(101) surface of α-cristobalite SiO₂ with 4.9 Q³ silanols/nm², band of the bend of OH bonded to Si (mixed with the Si-O stretch of OH bonded to Si; motion of the slab's own bonds; the highest in wavenumber of 3 such; one mode per cell) at the reacting site after the step Ta-O-H* + HfCl4 → Ta-O-HfCl3* + HCl (earlier: TaCl5 binds at O-H and loses Cl as HCl, then H2O replaces the grafted group's Cl with OH, releasing HCl (four times)), 1.6 nm² cell
functional: DFT-PBEsol
remark: such values missed their lab check in r2SCAN+rVV10; the product may have lower forms
harmonic frequency: 1008 cm-1